Computed values

LiRhAl₂ (space group #67), (221) slab by r²SCAN => surface energy 1.3 J/m2
Ta₂NiRu (space group #63), (112) slab by r²SCAN => surface energy 2.6 J/m2
AlBF₆ (space group #225), (111) slab by r²SCAN (remark: perhaps lowered by a distortion) => surface energy 0.2 J/m2
Ta5Ga2Sn (space group Fmmm), (100) surface by r²SCAN => surface energy 2.0 J/m2
Sc₂Ti₂O₇ (space group #12), (201̄) slab by r²SCAN => surface energy 1.1 J/m2
BaAg2GeS4 (space group I-42m), (211) surface by r2SCAN+rVV10 => surface energy 0.6 J/m2
NiIrGe₂ (space group #31), (101) slab, ISPIN = 1 by r²SCAN => surface energy 1.5 J/m2
AgInGeS₄ (space group #33), (010) slab by r²SCAN => surface energy 0.3 J/m2
Lu₂₇In₇ZrN₃₅ (space group #143), (101̄0) slab by r²SCAN => surface energy 2.1 J/m2
ZrTiC (space group F-43m), (311) surface by r²SCAN => surface energy 2.3 J/m2
LiAlTe₂ (space group #122), (211) slab by r2SCAN+rVV10 => surface energy 0.6 J/m2
ScZr₇Al₆ (space group #187), (202̄1) slab by r²SCAN => surface energy 1.9 J/m2